According to HSE06 on r²SCAN geometries, AlAs (F-43m) with C on 6.25% of the Al sites (1.4×10²¹ cm⁻³) (periodic array of neutral dopants, at the undoped r2SCAN lattice, no spin-orbit coupling) (remark: not checked against measurements) has a share of the conduction band edge on C of 5.9 % and a spin splitting of the conduction band edge (minority minus majority) of 0.058 eV.